Simulation summary

Compound & Symmetry & System & Theory & Result \\
\hline
O12 Sc6 Te1 & R-3 & pressurized to 8 GPa & TM & computed minimum vertical band gap 4.275 eV \\
In1 S7 Sb4 & P-3m1 & - & rev-vdW-DF2 & V/N 24 Å3/atom \\